First-principles data

With DFT-HSE06, we obtain for Ir3Co (Pm-3m) (on the lattice of Ir3Rh) a net magnetic moment μ of 0.84 μB/atom.
With PBEsol+SOC, we obtain for RhNi3 (I4/mmm) a net magnetic moment μ of 0.67 μB/atom.
Calculations on CoCuAu8 (Cmmm) with HSEsol (remark: not the ground state) yield a net magnetic moment μ of 0.26 μB/atom.
With DFT-r2SCAN, we obtain for LaEr2Al (P4/mmm) a net magnetic moment μ of 1.40 μB/atom.
In experiments on Fe3Se4 (ordered NiAs type, C2/m) at ambient pressure, the saturation moment per atom is 0.0986 μB. Calculations on Fe3Se4 (Fd-3m) (pressure: 5 GPa) with DFT-r2SCAN yield a net magnetic moment μ of 1.07 μB/atom.
With DFT-HSE06, we obtain for CmNi2 (Fd-3m) a net magnetic moment μ of 0.00 μB/atom.
Calculations on CaCrMnP2 (I-4m2) (+3% biaxial strain in the (100) plane) with BLYP yield a net magnetic moment μ of 0.61 μB/atom.
Calculations on Li2CrOF5 (Cm) with PBEsol+SOC yield a net magnetic moment μ of 0.11 μB/atom.
Calculations on ScRuCo2C (P4/mmm) ((001) in-plane biaxial strain of +1%) with DFT-HSE06 yield a net magnetic moment μ of 0.51 μB/atom.
With DFT-PBEsol, we obtain for Eu3Mg2Cu2P4 (P-3m1) a net magnetic moment μ of 1.91 μB/atom.
With DFT-PBEsol, we obtain for MgLa2VO6 (R-3) a net magnetic moment μ of 0.10 μB/atom.
With r2SCAN+SOC, we obtain for Co2NiAl (P4/mmm) a net magnetic moment μ of 0.78 μB/atom.